Calculated properties

Pd2AlO6 in Cmmm; r²SCAN; density ρ: 6.14 g/cm^3; decomposition energy (negative if stable): 107 meV atom⁻¹; crystal binding energy relative to isolated atoms: 4.32 eV per atom; density of states at the Fermi energy: 0.40 per eV per atom